[PET-OMat-S (machine-learned potential)] Ti2Ni3Cu (space group P-3m1), (11-20) surface, 4.1 Å film: surface energy σ = 1.73 J m-2